With r2SCAN+D3(BJ)-ATM, we obtain for Ca substituting for Na in NaLi2LaBi2 (C2/m) (1 in 4) (remark: doubtful) a total spin magnetic moment of the cell of 0.332 Bohr magnetons and a maximum local spin moment of 0.044 Bohr magnetons.